First-principles data

## amorphous InGaZnO_x (In/Ga/Zn molar ratio 5/1/6), In atom (bonded to 6 O at 2.05 to 2.42 Å), defect-free, quenched sample 3
LAK on r2SCAN geometries results
remark: such values missed their lab check, which had only other elements; a learned potential made the glass
¹¹⁵In NQCC (C_Q): 248 MHz

## S at the Σ5 (310)[001] symmetric tilt grain boundary in fcc Ir, one solute atom per 0.94 nm²
DFT-PBEsol results
remark: the same calculation in r2SCAN missed its lab check
min E_seg vs. substitutional solute in bulk Ir (E_seg < 0: segregation favored): -2.04 eV

## gas-phase reaction MoCl5 + Si(OCH3)(OSiH3)3 → Mo(OSi(OSiH3)3)Cl4 + CH3Cl, second reactant: a molecular model of a methoxy group; surface modeled: silica
ωB97X-D3(BJ) results
d(Mo–O) of the new bond in the first product: 1.76 angstrom
Mo–O Mayer bond order in the first product (new bond): 1.16
Hirshfeld charge of Mo in the first product: 0.75 e
d(C–Cl) of the new bond in the second product: 1.77 angstrom
C–Cl Mayer bond order in the second product (new bond): 0.97
C Hirshfeld charge (product 2): -0.08 e

## clean W(110), MoCl5 adsorbed on a full inhibitor layer of p-toluidine (bound by toluidine → C7H8N* + ½ H2; 2.0 per nm²), less one molecule per cell,, 1.48 nm² cell
transition-state theory on optB88-vdW//r2SCAN+rVV10 results
remark: not checked against measurements; with estimated vibrations
Arrhenius activation energy for molecular desorption (400 °C): 6.95 eV
common logarithm of k_des in s⁻¹ for the molecularly adsorbed species leaving intact at 250 °C: -48.3
common logarithm of k_des in s⁻¹ for the molecularly adsorbed species leaving intact at 400 °C: -33.4
common logarithm of k_des in s⁻¹ for the molecularly adsorbed species leaving intact at 550 °C: -23.9

## dissociative attachment of a free electron to CBr2 (gas phase, products CBr⁻ and Br)
ωB97M-V//ωB97X-D3(BJ) results
remark: not checked against measurements
thermodynamic threshold energy at 0 K: 1.18 eV

## Ru atom dissolved interstitially in amorphous W39Si23N38, relaxed from the largest voids, mean over sites
DFT-r2SCAN results
remark: a learned potential made the glass
Bader charge of Ru at rest: -0.16 e
QTAIM atomic volume of Ru at the equilibrium position: 16.9 Å^3
magnetic moment of Ru at rest: 0.0 Bohr magnetons
distance from Ru to its nearest neighbor at rest: 2.12 angstrom

## clean InP(110), C atom (bonded to 2 O and C) of intact adsorbed acetic acid, coverage 0.68 per nm²
r2SCAN on r2SCAN+rVV10 geometries results
ground-state partial charge on C from Bader analysis: 1.57 e

## isolated neutral H–Nb atom pair, lowest electronic state found, the interaction energy over the bare nuclei's repulsion
scalar-relativistic r2SCAN results
remark: not checked against measurements
screening function at an interatomic distance of 0.25 Å: 0.230
screening function at an interatomic distance of 0.3 Å: 0.191
screening function at an interatomic distance of 0.35 Å: 0.161
screening function at an interatomic distance of 0.4 Å: 0.136
screening function at an interatomic distance of 0.45 Å: 0.114
screening function at an interatomic distance of 0.5 Å: 0.0946

## Nd in place of Al at the 180° domain wall on (10-10) in wurtzite AlN, the zigzag inversion boundary IDB*, charge 0, one defect per 93 Å² of wall
PBEsol on r2SCAN+rVV10 geometries results
remark: not checked against measurements
E_bind (defect–wall, positive when attractive): 0.034 eV
unsigned energy difference of the defect between the two domains: 0.000 eV

## HF/hydroxylated In2O3(111) (bixbyite, 2.3 HF per nm² adsorbed on a surface with 3.4 bridging OH per nm²), 1.78 nm² cell
r2SCAN+rVV10 results
remark: a rebuilt layer, which a real surface needn't reach; from a provisional projection
initial mean ICOHP of intact In–O backbonds, surface In later bonded to 1 added F: -3.59 eV
mean ICOHP of the intact In–O back bonds after modification, for surface In bonded to 1 added F: -3.31 eV

## substitutional Cl on the O site in amorphous In-Ga-O (In:Ga = 1:1)
DFT-r2SCAN results
remark: a learned potential made the glass; not checked against measurements; some of its traps are shallow in r2SCAN, and may ionise in a larger cell
standard deviation of the ε(+1/-1) transition level across defect sites: 0.33 eV

## otherwise H-covered Si(001)-2×1, band of the rock of SiH3 bonded to Si (2 modes per cell) at the reacting site after the step Si2H6(g) → Si2H5* + H* (at the two atoms of one dimer (bare Si and bare Si)), 2.4 nm² cell
rev-vdW-DF2 results
remark: the product may have lower forms
harmonic band position averaged over modes with intensities as weights: 492 cm^-1

## (-1 1 11)/(-7 7 5) asymmetric [110] tilt boundary with a misorientation of 55.9° in CsCl-structured NiAl
r2SCAN + Landauer transport results
remark: this method missed its lab check on pure metals' clean boundaries; a form of nearly equal energy has another resistance
specific resistance (resistance × area): 0.769 fΩ m²
average electron reflection coefficient, incident from the (-1 1 11) grain: 41.7 %
average electron reflection coefficient, incident from the (-7 7 5) grain: 46.5 %
Landauer–Büttiker conductance per unit area: 0.5735 ×10¹⁵ S/m²

## aluminium nitride (AlN) (P6_3mc, no. 186), ordered Y-for-Al substitution (1 per 2 Al sites), wurtzite structure, neutral AlYN2 cell of symmetry P3m1, Y fills whole (0001) planes, in shear on (10-10) along [-12-10], other stresses relaxed
HSE06 on r2SCAN geometries results
remark: not checked against measurements; earlier instabilities weren't tested
estimated ideal shear strength (ISS) at the peak strain from r2SCAN: 5.42 GPa

## tungsten monocarbide (WC) (P-6m2, no. 187), random distribution of S on the C sublattice, 11.8 per 100 lattice sites, or 24% of the C sites
LDA on PBEsol geometries results
Fermi-level DOS per atom: 0.29 states/(eV atom)

## beta-Si3N4 (P63/m), Ta on Si's site, charge +1, atom: Si with 4 N at 1.72 to 1.76 Å, 3.0 Å from the defect
HSE06 ΔSCF on r2SCAN geometries results
remark: such values missed their lab check; the frozen core may make Si's shifts 10 to 20% too large
Si 2p XPS chemical shift relative to the defect-free host: 0.60 eV

## a 4-layer stack of H-MoTe2 in AbA BcB CbC BaB stacking, sites lettered from the bottom, anions in capitals
DFT (LDA) results
remark: not checked against measurements
interlayer spacing between layers 1 and 2 from the bottom (nearest atomic planes): 3.336 angstrom
interlayer spacing between layers 2 and 3 from the bottom (nearest atomic planes): 3.291 angstrom
interlayer spacing between layers 3 and 4 from the bottom (nearest atomic planes): 3.339 angstrom

## unpassivated, adsorbate-free Si(001) surface, 2×1, reaction NH3(g) → NH2* + H* (dissociative adsorption; NH2 goes to the Si atom and H to the Ge atom) at the two atoms of one dimer (bare Si and bare Ge), 2.36 nm² cell
transition-state theory on r2SCAN+rVV10 results
remark: this method missed its lab check on barriers
decadic logarithm of the rate per available site in 1/s, from the gas phase over the barrier, at 1 Torr and 800 °C: 4.6
decadic logarithm of the rate per available site in 1/s, from the gas phase over the barrier, at 1 Torr and 1000 °C: 4.4
log10(k/s⁻¹) from the adsorbed state at 400 °C: 5.0
log10(k/s⁻¹) from the adsorbed state at 600 °C: 6.8
log10(k/s⁻¹) from the adsorbed state at 800 °C: 8.0
log10(k/s⁻¹) from the adsorbed state at 1000 °C: 8.8

## bond scission in SiBr2CH3* yielding SiBrCH3* + Br* on Si-terminated HfSi(210) (axes chosen so that b < c < a)
optB88-vdW//rev-vdW-DF2 results
remark: not checked against measurements
ΔrE for separately adsorbed species: -0.20 eV

## amorphous indium gallium oxide with an atomic In:Ga ratio of 1:5, O atom (bonded to 3 Ga; 2.65 Å from the defect) at an O vacancy holding two H (charge +2; as one H on metal and a hydroxyl; the missing O was bonded to 1 In and 3 Ga; nearest metals Ga at 1.9 Å, Ga at 2.2 Å, Ga at 2.3 Å, In at 2.5 Å and Ga at 3.6 Å)
DFT-r2SCAN results
remark: such values missed their lab check; a learned potential made the glass
C_Q (e²qQ/h) of ¹⁷O: 5.59 MHz
asymmetry parameter η of the electric field gradient tensor: 0.54

## interstitial H in amorphous In-Ga-Zn oxide (In:Ga:Zn = 1:3:6), charge -1, as a hydroxyl whose O is bonded to Ga at 1.97 Å, Zn at 2.09 Å, In at 2.52 Å, with the next O 1.67 Å from H
DFT-r2SCAN results
remark: a learned potential made the glass; this method's wavenumbers just missed their lab check
harmonic ν(O-H): 3042 cm^-1
R_O-H: 0.999 angstrom
Bader charge on H: 0.61 e

## antipolar orthorhombic (Pbca) HfO2 with Al on 12.5% of the cation sites and F on 6.25% of the anion sites, stress-free, one quasi-random Hf28Al4O60F4 cell
r2SCAN+rVV10 results
remark: not checked against measurements
minimum pseudocubic lattice parameter: 4.982 angstrom
pseudocubic lattice parameter bpc, with apc ≤ bpc ≤ cpc: 5.020 angstrom
maximum pseudocubic lattice parameter: 5.206 angstrom

## fluorite-type nickel disilicide, interstitial fluorine diffusion, path: the lowest for long-range travel
DFT-PBEsol results
remark: not checked against measurements
lowest eigenvalue of the saddle-point elastic dipole tensor relative to the orientation-averaged ground state (positive for lattice expansion): -1.7 eV
intermediate principal value of the saddle-point elastic dipole tensor relative to the orientation-averaged ground state (positive = expansive): 8.9 eV
largest principal value of the saddle-point elastic dipole tensor relative to the orientationally averaged ground-state dipole tensor (positive for lattice expansion): 15.4 eV

## wurtzite-phase AlN (0001) layer between two grounded C-terminated TaC (111) contacts, 8 cation planes thick, rock-salt TaC strained to fit the film, abrupt single-domain model
PBEsol on r2SCAN+rVV10 geometries results
remark: not checked against measurements
E⊥ in the film (normal to the film plane, negative if opposing P): 9.0 MV/cm

## anatase-based superlattice with TiO2 and SiO2 layers parallel to the (001) plane, 3 and 1 cation planes in turn, stress-free, space group C2, the ideal anatase cell's axes a ≤ b
DFT (LDA) results
remark: the same calculation in r2SCAN+rVV10 missed its lab check
soft-mode frequency (E ∥ a): 468 cm^-1
ω_soft (E ∥ b): 468 cm^-1
frequency of the c-polarised soft phonon: 451 cm^-1
a-axis soft-mode contribution normalized to the a-axis ionic dielectric constant: 0.18
fraction of the b-axis ionic permittivity due to the soft mode: 0.18
relative weight of the soft mode in the phonon part of the permittivity (E ∥ c): 0.67

## amorphous InGaZnO4 with 6.9 OH groups/nm², Si atom (bonded to 3 H and N; one of 2 alike) of intact adsorbed trisilylamine, coverage 0.86 per nm²
HSE06 ΔSCF on r2SCAN+rVV10 geometries results
remark: not checked against measurements; one small patch, and a learned potential made the glass; the surface is metastable, as it has a lower form; at best metastable, as a reacted form is lower
shift in Si 2p3/2 binding energy from that of Si bonded to 3 H and N in SiH3(NSi2H6) vapor: -1.24 eV

## zirconium orthosilicate (ZrSiO4) (I4_1/amd, no. 141), zirconium-site lanthanum (La_Zr), in its lowest form at each charge
DFT-HSE06 results
remark: not checked against measurements
relaxation volume ΔV_rel of the -1 charge state, Fermi energy at the valence band edge: 17.8 Å^3
Ω_rel for q = -1 with EF at the conduction-band minimum: 13.4 Å^3
dE_f/dε_∥ ((001) biaxial strain, tension positive, charge state -1, EF = E_VBM): -322 meV/%
rate of change of formation energy with axial tensile strain, stress applied along [100] only, charge -1, electron chemical potential at the valence band maximum: -154 meV/%

## carborundum (SiC) (F-43m, no. 216), extrinsic stacking fault (ESF) on (111)
LDA on r2SCAN geometries results
remark: not checked against measurements
planar fault energy: -21.9 mJ/m²

## hydroxylated ZrO2 (monoclinic) (-111), 4.5 bridging OH/nm^2, reaction O-H* + O-Zr(C5H5)(NMe2)2* → (O)2Zr(C5H5)(NMe2)* + HNMe2 (later ligand exchange; following O-H* + ZrCp(NMe2)3 → O-Zr(C5H5)(NMe2)2* + HNMe2; the grafted Zr is bonded to two O of the surface), 1.33 nm² cell
transition-state theory on ωB97M-V//r2SCAN+rVV10 results
remark: r2SCAN+rVV10 missed its lab check on barriers; a higher saddle may lie on the way; may be largely strain
common logarithm of the reaction rate constant over the barrier (s⁻¹) at T = 100 °C: 1.9
common logarithm of the reaction rate constant over the barrier (s⁻¹) at T = 200 °C: 4.3
common logarithm of the reaction rate constant over the barrier (s⁻¹) at T = 300 °C: 5.8
common logarithm of the reaction rate constant over the barrier (s⁻¹) at T = 400 °C: 6.9

## aqueous equilibrium [LaCl(H2O)7]²⁺ + Cl⁻ ⇌ [LaCl2(H2O)7]⁺
r2SCAN-D4/SMD//B3LYP-D4 with no outer waters results
remark: the same calculation in ωB97M-V/SMD missed its lab check; the method's mean absolute error on like measurements is 8.8 log units
lg K for complex formation at 25 °C: 5.1

## gas-phase reaction [SiF2]2 → 2 SiF2
ωB97M-V//PBE0-D3(BJ) results
remark: not checked against measurements
enthalpy of dissociation at 298 K: -5.7 kJ/mol
free energy change ΔG for the reaction at 298 K, 1 bar: -50 kJ/mol
free energy change ΔG for the reaction at 500 K, 1 bar: -81 kJ/mol
free energy change ΔG for the reaction at 700 K, 1 bar: -112 kJ/mol

## gas-phase dissociation Cu(acac)(N2)⁻ → Cu(acac)⁻ + N2, acac: acetylacetonato
ωB97M-V//ωB97X-D3(BJ) results
remark: not checked against measurements; the ion is at best metastable
0 K dissociation energy: 0.14 eV